Simulation summary

Task: estimate the DFT-r2SCAN result for Sc4PtZn3 (Pmmm).
Answer: net spin moment 0.00 Bohr magnetons per atom

Q: What does DFT-r2SCAN give for Sc2Fe2Si2C (C2/m) (remark: the magnetic order is undecided)?
A: The net spin moment is 0.00 Bohr magnetons per atom.

Q: What does DFT-r2SCAN give for cubic antiperovskite AuCa3N (remark: the magnetic order is undecided)?
A: The net spin moment is 0.07 Bohr magnetons per atom.

Task: estimate the HSEsol result for Na2HgSnS4 (sodium mercury tin sulfide) (I-4).
Answer: net spin moment 0.00 Bohr magnetons per atom